First-principles data

When V3S4(001) surface (C2/m) is calculated with the study of adsorption in HSE06 (starting from r²SCAN's structures), the N adsorption energy (HSE06) is -0.74 eV.